DFT results

gaseous SiCl(NMe2), name: chloro(dimethylamido)silicon by binary-encounter-Bethe (BEB) theory on Hartree-Fock orbitals with an ωB97M-V threshold (remark: not checked against measurements) -> total cross section for ionization by electron impact at 10 eV 0.194 Å², total cross section for ionization by electron impact at 12 eV 0.817 Å², total cross section for ionization by electron impact at 15 eV 2.25 Å², total cross section for ionization by electron impact at 20 eV 5.30 Å², total cross section for ionization by electron impact at 30 eV 9.68 Å², total cross section for ionization by electron impact at 50 eV 13.2 Å²
gaseous LaOF, name: fluorooxolanthanum by binary-encounter-Bethe (BEB) theory on Hartree-Fock orbitals with an ωB97M-V threshold (remark: not checked against measurements; Hartree-Fock's electronic state may differ from DFT's) -> total cross section for ionization by electron impact at 10 eV 0.144 Å², total cross section for ionization by electron impact at 12 eV 0.701 Å², total cross section for ionization by electron impact at 15 eV 1.61 Å², total cross section for ionization by electron impact at 20 eV 3.18 Å², total cross section for ionization by electron impact at 30 eV 5.24 Å², total cross section for ionization by electron impact at 50 eV 7.35 Å²
gaseous SH(NEtMe), name: (ethylmethylamido)hydridosulfur by binary-encounter-Bethe (BEB) theory on Hartree-Fock orbitals with an ωB97M-V threshold (remark: not checked against measurements) -> total cross section for ionization by electron impact at 10 eV 0.213 Å², total cross section for ionization by electron impact at 12 eV 0.823 Å², total cross section for ionization by electron impact at 15 eV 2.08 Å², total cross section for ionization by electron impact at 20 eV 5.08 Å², total cross section for ionization by electron impact at 30 eV 9.59 Å², total cross section for ionization by electron impact at 50 eV 13.3 Å²
gaseous InMe3(C2H4), name: (ethylene)trimethylindium by binary-encounter-Bethe (BEB) theory on Hartree-Fock orbitals with an ωB97M-V threshold (remark: not checked against measurements) -> total cross section for ionization by electron impact at 10 eV 0.459 Å², total cross section for ionization by electron impact at 12 eV 1.32 Å², total cross section for ionization by electron impact at 15 eV 3.02 Å², total cross section for ionization by electron impact at 20 eV 7.17 Å², total cross section for ionization by electron impact at 30 eV 12.9 Å², total cross section for ionization by electron impact at 50 eV 17.8 Å²
gaseous B(allyl)Cl2, name: (allyl)dichloroborane by binary-encounter-Bethe (BEB) theory on Hartree-Fock orbitals with an ωB97M-V threshold (remark: not checked against measurements) -> total cross section for ionization by electron impact at 10 eV 0.0342 Å², total cross section for ionization by electron impact at 12 eV 0.342 Å², total cross section for ionization by electron impact at 15 eV 1.57 Å², total cross section for ionization by electron impact at 20 eV 4.81 Å², total cross section for ionization by electron impact at 30 eV 9.67 Å², total cross section for ionization by electron impact at 50 eV 13.8 Å²
gaseous AsH2Et, name: ethylarsine by binary-encounter-Bethe (BEB) theory on Hartree-Fock orbitals with an ωB97M-V threshold (remark: not checked against measurements) -> total cross section for ionization by electron impact at 10 eV 0.132 Å², total cross section for ionization by electron impact at 12 eV 0.572 Å², total cross section for ionization by electron impact at 15 eV 1.76 Å², total cross section for ionization by electron impact at 20 eV 4.19 Å², total cross section for ionization by electron impact at 30 eV 7.51 Å², total cross section for ionization by electron impact at 50 eV 9.95 Å²
gaseous Me-amd, name: the neutral radical of the N,N'-dimethylacetamidinato ligand by binary-encounter-Bethe (BEB) theory on Hartree-Fock orbitals with an ωB97M-V threshold (remark: not checked against measurements) -> total cross section for ionization by electron impact at 10 eV 0.0664 Å², total cross section for ionization by electron impact at 12 eV 0.323 Å², total cross section for ionization by electron impact at 15 eV 1.22 Å², total cross section for ionization by electron impact at 20 eV 3.90 Å², total cross section for ionization by electron impact at 30 eV 8.33 Å², total cross section for ionization by electron impact at 50 eV 12.3 Å²
gaseous RuBr(CO)2, name: bromodicarbonylruthenium by binary-encounter-Bethe (BEB) theory on Hartree-Fock orbitals with an ωB97M-V threshold (remark: not checked against measurements; Hartree-Fock's electronic state may differ from DFT's) -> total cross section for ionization by electron impact at 10 eV 0.118 Å², total cross section for ionization by electron impact at 12 eV 0.825 Å², total cross section for ionization by electron impact at 15 eV 2.47 Å², total cross section for ionization by electron impact at 20 eV 5.02 Å², total cross section for ionization by electron impact at 30 eV 9.13 Å², total cross section for ionization by electron impact at 50 eV 12.6 Å²